DFT results

| compound | space group | theory | result |
|---|---|---|---|
| Ir2CrHf | No. 123 | r²SCAN | density of states at the Fermi level with spin-orbit coupling 0.42 per eV per atom; cohesive energy Ec including the spin-orbit interaction 6.26 eV/atom |
| MnNi2PdPt | P21/m | r²SCAN | density of states at the Fermi level with spin-orbit coupling 0.74 per eV per atom |